Calculated properties

PBEsol predicts that the band of the O-H stretch of OH bonded to Hf (the 3rd highest in wavenumber of 3 such; one mode per cell) at the reacting site before the step Hf-O-H* + GaMe3 → Hf-O-GaMe2* + CH4 (earlier: HfCl4 binds at O-H and loses Cl as HCl, then H2O replaces the grafted group's Cl with OH, releasing HCl (three times)) on (101)-oriented alpha-cristobalite SiO2 with 4.9 Q3 Si-OH surface sites per nm² (in-plane cell area of 1.6 nm²) (remark: not checked against measurements; rough, from few k-points) has an in-plane IR intensity per cell (x + y) of 51 km/mol.